First-principles data

* surface reaction SiI₃N(CH₃)₂_ads → SiI₂N(CH₃)₂_ads + I_ads on tetragonal MoSi₂(110) terminated by both Mo and Si atoms: harmonic transition-state theory on optB88-vdW//rev-vdW-DF2 (remark: the same calculation in rev-vdW-DF2 missed its lab check on barriers; only an estimate, as no saddle converged; further bonds break past the saddle) log10 of the forward rate constant in s⁻¹ (200 °C) 11.0, log10 of the forward rate constant in s⁻¹ (300 °C) 11.2, log10 of the forward rate constant in s⁻¹ (400 °C) 11.3, log10 of the reaction probability per collision from the gas (300 °C) 0.0
* the reaction Rh(MeCp)(chd)* → Rh(cyclo[C(CH2)CHCHCHCH])(chd)* + H* on Rh(211) precovered with 1.7 (MeCp) per nm², 1.78 nm² cell, chd: 1,3-cyclohexadiene: RPBE//rev-vdW-DF2 (remark: an adsorbed state may be short-lived; the layer has a lower arrangement that the search missed; the reactant is unbound in this method, so this means little) activation barrier from the adsorbed reactant 0.66 eV
* hydroxylated α-Al₂O₃(0001) slab carrying 15.3 bridging OH groups per square nanometer of surface, surface O atom (bonded to H and 2 Al, and to Al of the adsorbate; level with the adsorbate-free surface's top heavy atom; one of 2 alike) beside the adsorbed product of the step O-H* + Al(OiPr)3 → O-Al(OiPr)2* + iPrOH, adsorbed at a surface density of 0.73 × 10¹⁴ per cm²: PBEsol ΔSCF on r2SCAN+rVV10 geometries (remark: its lab check passed, but had no case like this; the product may have lower forms) core-level O 1s binding energy (from the vacuum level of the adsorbate-free surface, calibrated to one measured line) 536.29 eV, core-level O 1s binding-energy shift (relative to the substrate's own line) 1.95 eV
* the reaction TiCl4* → TiCl3* + Cl* on Al-terminated Al3Ti(110) precovered with 3.6 CH3CH(CH2)CH3 per nm², 1.4 nm² cell: r2SCAN+rVV10//rev-vdW-DF2 (remark: the same calculation in rev-vdW-DF2 missed its lab check on clean surfaces' barriers; the layer rearranges into a higher form than its reference, and a lower one may exist; getting through the layer probably has a higher barrier; it binds differently on the clean surface) energy of the transition state less that on the clean surface, both relative to the gas 2.07 eV
* free-standing (001) slab of monoclinic (P21/c) Hf₀.₅Zr₀.₅O₂ with 6 cation layers, alternating Hf/Zr layers, coverage of 3 H₂O per 27 Å² surface cell on each side: one-shot HSE06 on r2SCAN+rVV10 orbitals and geometries (remark: not checked against measurements; some molecules are loosely bound and turn easily; sensitive to the arrangement of H; the k-mesh can miss a band edge) ionisation energy (face with the higher vacuum level) 7.93 eV, electron affinity (face with the higher vacuum level) 2.29 eV, electron affinity (face with the lower vacuum level) 1.14 eV
* gallium phosphide, substitutional oxygen on the phosphorus site adjacent to substitutional magnesium on the gallium site, charge 0, C3v symmetry, atom: the defect's O, with 1 Mg and 3 Ga as neighbours: r2SCAN (remark: the cell may be too small) single-atom (Einstein) wavenumber (stiffest axis, with all other atoms held) 369 cm-1, single-atom (Einstein) wavenumber (middle axis, with all other atoms held) 287 cm-1, single-atom (Einstein) wavenumber (softest axis, with all other atoms held) 287 cm-1
* Zn interstitial near the amorphous HfO₂/amorphous In₃GaZn₂O₈ interface, 3.9 Å into the amorphous HfO2 from interface 2, bonded to 5 O at charge +2: TASK (remark: one site in one model; shallow levels aren't counted) stable charge across the gap of amorphous In3GaZn2O8 2 e
* acid-mediated (H₃O⁺) hydrolytic rupture of the Ge–O bond in the oxidized-SiGe model compound GeF₃-OSiH₃ in water, explicit solvation by 3 further H2O, 1 mol dm⁻³ etchant, by an associative mechanism: PBE0-D3(BJ)/SMD//B3LYP-D4 (remark: this method missed its lab check) Gibbs energy of the fifth transition state relative to the separated reactants (Ge-O breaks, 25 °C) 48.7 kJ/mol, Gibbs energy of the product complex relative to the separated reactants (25 °C) 4.9 kJ/mol
* reaction [RuO(OH)₄] + C₃H₄O₄ ⇌ [RuO₂(C₃H₃O₄)(OH)(H₂O)] + H₂O in aqueous solution, ligand, in any protonation state: malonate: r2SCAN-D4/SMD//B3LYP-D4 with no outer waters (remark: not checked against measurements, and ωB97M-V/SMD's mean absolute error on binding constants is 9.3 log units) log10 of the equilibrium constant at 25 °C -1.6
* amorphous In-Zn oxide (In:Zn = 2:1), O atom (neighbours In at 2.00 Å (which has 4 O), In at 2.12 Å (6 O), In at 2.16 Å (6 O); 2.0 Å from the defect) at an O vacancy (charge +2; the missing O was bonded to 3 In and 1 Zn; nearest metals In at 2.0 Å, Zn at 2.4 Å, In at 2.5 Å, In at 2.6 Å and Zn at 3.2 Å): r2SCAN with half a core hole (remark: such values missed their lab check; a learned potential made the glass) shift of the onset of the O K-edge absorption (relative to the same atom without the defect) 0.10 eV, shift of the centroid of the O K-edge absorption (relative to the same atom without the defect) 0.09 eV
* In-Ga-Zn oxide (amorphous, 5:1:6 metal atomic ratio), O atom (bonded to 1 In and 2 Zn at 1.94 to 2.12 Å), quenched, defect-free, sample ID 7: LAK on r2SCAN geometries (remark: such values missed their lab check; a learned potential made the glass; the sign means little, as η is near 1) quadrupole coupling C_Q of ¹⁷O 3.51 MHz
* monoclinic gallium oxide, zinc at an interstitial site, q = +2, defect density 1×10²⁰ cm⁻³, without phonon-carrier scattering, orientational average: r2SCAN + T-matrix and Boltzmann transport (remark: this method missed its lab check on dopants that give free carriers; the defect's scattering is probably a little low; probably a little high, from the phonon mesh) reduction of the lattice thermal conductivity at 300 K 29 %, added thermal resistivity at 300 K 22 m K/kW
* aluminum nitride, substitutional magnesium on the aluminum site adjacent to substitutional calcium on the aluminum site, charge +1, spin 3/2, about Cs symmetry, nucleus: Al with 4 N at 1.86 to 1.91 Å, 3.91 Å from the atom with the most spin, mean of 2 alike: HSE06 (remark: a state with opposed spins is lower; the ground state is unsure; the isotropic part lacks core polarization) isotropic ²⁷Al hyperfine coupling a -9.31 MHz, axial ²⁷Al hyperfine coupling b (A∥ = a + 2b) 0.32 MHz
* In-Ga-Zn oxide (amorphous, 1:3:6 metal atomic ratio), 42 Zn atoms, quenched, defect-free, sample ID 6: LAK on r2SCAN geometries (remark: such values missed their lab check; a learned potential made the glass) mean size of the quadrupole coupling C_Q of ⁶⁷Zn (over all) 21.9 MHz, mean size of the quadrupole coupling C_Q of ⁶⁷Zn (over the 37 bonded to 4 O) 22.3 MHz, mean size of the quadrupole coupling C_Q of ⁶⁷Zn (over the 4 bonded to 5 O) 20.4 MHz
* In-Ga-Zn oxide (amorphous, 2:1:3 metal atomic ratio), In atom (with a share of the trapped electrons; neighbours O at 2.15, 2.22, 2.23 and 2.39 Å; nearest metal Zn at 2.69 Å; 3.71 Å from the defect) at an O vacancy (charge 0; the missing O was bonded to 3 In and 1 Zn; nearest metals In at 2.2 Å, In at 2.3 Å, Zn at 2.4 Å, Zn at 3.2 Å and Zn at 3.2 Å): r2SCAN (remark: not checked against measurements; a learned potential made the glass; it may ionize in a larger cell; includes a lasting rearrangement of the glass; with the core hole its sign may differ) initial-state In 1s binding-energy shift (relative to its element's mean in the defect-free film) 0.15 eV, initial-state In 1s binding-energy shift (relative to the same atom without the defect) 0.05 eV
* a free-standing (100) film of 6 cation layers cut from α-PbO2-type (Pbcn) GeO2, indexed on a 4.3 × 5.3 × 4.8 Å cell, with 1 H2O taken up on each face per 25 Å² cell: PBEsol on r2SCAN+rVV10 geometries (remark: not checked against measurements) energy relative to the bulk rutile (P42/mnm) phase and free H2O at 0 K 200.1 meV per cation, energy of the crystal that it was cut from relative to the bulk rutile (P42/mnm) phase 98.0 meV per cation
* wurtzite Al₀.₆₇Sc₀.₃₃N(0001) thin-film capacitor with its top and bottom Mo(110) electrodes shorted together, 8 cation planes thick, ordered alloy with zigzag chains of the rarer cation, bcc Mo strained to fit the film, abrupt single-domain model, with Nb in place of the metal of the electrode's first plane at its top interface, polarized toward the top interface, at the interface that the polarization points away from: r2SCAN+rVV10 (remark: not checked against measurements) areal density of contacts from the film's N to the electrode's Mo 19.3 per nm², shortest length of contacts from the film's N to the electrode's Mo 2.06 Å, mean length of contacts from the film's N to the electrode's Mo 2.32 Å, areal density of contacts from the film's Al to the electrode's Mo 13.3 per nm², shortest length of contacts from the film's Al to the electrode's Mo 2.66 Å, mean length of contacts from the film's Al to the electrode's Mo 2.92 Å
* a single Ag adatom on Ag(110): transition-state theory on r2SCAN+rVV10 (remark: this method missed its lab check on barriers) rate per path of hopping in the easiest direction (25 °C) 1.8e+07 s⁻¹, rate per path of hopping in the easiest direction (100 °C) 1.8e+08 s⁻¹, rate per path of hopping in the easiest direction (250 °C) 2.5e+09 s⁻¹, rate per path of hopping in the easiest direction (400 °C) 1.1e+10 s⁻¹
* O vacancy plus 2 F near the a-SiO₂/a-InGaZnO₄ heterointerface, model 2, 2.3 angstroms inside the InGaZnO₄ (amorphous) from interface 1: HSE06 (remark: one site in one model; the defect moves or rebonds away from this site; an unsure charge correction; a lower structure may be missing; not checked against measurements) binding energy (positive if bound) relative to 2 separate atoms of interstitial F 7.0 Å into the amorphous InGaZnO4 (Fermi level at the VBM of amorphous InGaZnO4) 1.51 eV
* InN in the P63mc structure containing 4.5×10²⁰ silicon impurities per cubic centimeter on 1.39% of the indium lattice positions, non-SOC calculation, ordered array of neutral impurities, host at its undoped r2SCAN lattice constants: LAK on r2SCAN geometries (remark: not checked against measurements) dopant scattering potential for electrons (rms matrix element times cell volume, between states 0.37 Å⁻¹ apart and 0.90 eV from the band edge) 18 eV Å³
* amorphous Ga-Zn oxide (Ga:Zn = 1:5), O atom (bonded to 4 Zn; 2.94 Å from the defect) at interstitial H (charge -1; as a hydroxyl; nearest metals Zn at 2.3 Å, Zn at 2.3 Å, Ga at 2.4 Å, Zn at 2.4 Å and Zn at 2.6 Å): r2SCAN (remark: not checked against measurements; a learned potential made the glass; it may ionize in a larger cell; metals trap two of the electrons, and in HSE06 such forms are almost never as stable as charge +1; without the cell's charged background, about 0.2 eV higher per unit of positive charge; with the core hole its sign may differ) initial-state O 1s binding-energy shift (relative to its element's mean in the defect-free film) 0.32 eV, initial-state O 1s binding-energy shift (relative to the same atom without the defect) -0.22 eV
* tetragonal (P42/nmc) phase of ZrO₂ doped with Ho on 18.8% of cation sites, with 4.69% of the O sites vacant for charge compensation, σ = 0, single SQS configuration, Zr₂₆Ho₆O₆₁: r2SCAN+rVV10 (remark: nearer to cubic than to tetragonal) mean Born effective charge of Ho 3.98 e, mean Born effective charge of Zr 5.36 e, mean Born effective charge of O -2.68 e
* single Co adatom on monolayer h-BN under 3% of biaxial tension: PBEsol (remark: the same calculation in r2SCAN+rVV10 missed its lab check on barriers; a closer site of lower spin may have been missed) hopping diffusion barrier in the easiest direction 0.297 eV
* Zn in place of one Si atom 0.4 Å below the Si-terminated ZrSi2(021) surface, axes c < a < b: r2SCAN+rVV10 on rescaled rev-vdW-DF2 geometries (remark: the same calculation in rev-vdW-DF2 missed its lab check on pure metals) substitution energy (Zn taken from solid Zn, Si returned to solid Si) 0.47 eV, segregation energy (from the like site 5.3 Å deep, negative if this site is favored) -0.30 eV
* dissociation of adsorbed Ni(CH₃)Cl into adsorbed NiCl and CH₃ on the Al-terminated NiAl(100) surface: rev-vdW-DF2 (remark: the saddle has no imaginary mode on a rigid slab) Ni-C distance in the transition state (breaking bond) 3.26 Å, net Bader charge on the adsorbate in the transition state -2.77 e, zero-point correction to the forward barrier -0.03 eV
* Ru-doped Σ9 (114)[11̄0] symmetric tilt grain boundary in bcc W, substitutional at W site, 4.69 solute atoms/nm²: PBEsol + Landauer transport (remark: the same calculation in r2SCAN missed its lab check on pure metals' clean boundaries; the functionals differ widely on the added resistance; may not be converged) specific resistance added to the clean boundary's 0.020 fΩ m², specific resistance 1.24 fΩ m², mean electron reflection probability 54.2 %, Landauer conductance per area 0.4358 ×10¹⁵ S/m²
* interstitial O₂ molecule in a-GaZnO with Ga:Zn = 5:1, adjacent to a void, where the charge 0 state is a triplet O₂ molecule with no metal bound to either O, Fermi energy at the conduction band edge, relative to gaseous O₂: HSE06 (relaxed in HSE06) (remark: a learned potential made the glass; not checked against measurements, and a related check on crystals missed; without dispersion; one site in one model) formation energy (charge 0) 0.97 eV, formation energy (charge -1) -0.57 eV, formation energy (charge -2) -1.44 eV
* 4H-silicon carbide [#186], substitutional sulfur on the carbon site adjacent to substitutional sulfur on the carbon site, 4H polytype, charge +1, spin 1/2, on the hexagonal site of C and the quasi-cubic site of C, about Cs symmetry, nucleus: Si with 4 C at 1.88 to 1.89 Å, 2.71 Å from the atom with the most spin: r2SCAN on HSE06 geometries net spin on the atom (in its Voronoi cell) 0.054 electrons
* the reaction SiHCl3* → SiCl3* + H* on Ru/Si-terminated CsCl-type RuSi(110) precovered with 3.1 PF3 per nm², 0.97 nm² cell: r2SCAN+rVV10//rev-vdW-DF2 (remark: the same calculation in rev-vdW-DF2 missed its lab check on clean surfaces' barriers; the clean surface's value is doubtful) energy of the transition state less that on the clean surface, both relative to the gas 0.12 eV
* InGaZnO₄ quenched into the amorphous state at 3 K ps⁻¹, O atom (neighbours Ga at 1.88 Å (which has 4 O), Ga at 1.88 Å (5 O), In at 2.07 Å (5 O); 3.93 Å from the defect) at an O vacancy (charge 0; the missing O was bonded to 2 In, 1 Ga and 1 Zn; nearest metals Zn at 1.5 Å, In at 1.9 Å, Ga at 2.1 Å, In at 3.0 Å and Ga at 3.6 Å), spectrum broadened by 1 eV, photon energies calibrated using the experimental ZnO peak: r2SCAN with half a core hole (remark: not checked against measurements; a learned potential made the glass; includes a lasting rearrangement of the glass) peak cross-section of the O K-edge absorption (1st of 2 peaks) 1.55 Mb, peak cross-section of the O K-edge absorption (2nd of 2 peaks) 0.41 Mb
* one Mo atom filling a single Ti vacancy 0.2 Å beneath the Si/Ti-terminated (0001) facet of Ti₅Si₃: BEEF-vdW on rescaled rev-vdW-DF2 geometries (remark: the same calculation in rev-vdW-DF2 missed its lab check on pure metals) substitution energy (Mo taken from solid Mo, Ti returned to solid Ti) 0.57 eV, segregation energy (from the like site 5.1 Å deep, negative if this site is favored) -0.12 eV
* SiO₂/Si₀.₇₅Ge₀.₂₅(110) strained to Si, Si atom (bonded to 3 O at 1.62 to 1.64 Å and 1 Si at 2.41 Å; 1.3 Å from the defect's centre; 2.6 Å into the amorphous SiO2 from the interface) at an O vacancy (charge 0; 3.4 Å into the amorphous SiO2 from the interface) in a stack: HSE06 ΔSCF (remark: atoms' shifts narrowly missed their lab check; one small model of the interface; the frozen core made Si's shifts 12% too large in test molecules) core-level Si 2p binding-energy shift (relative to the same atom without the defect) -0.54 eV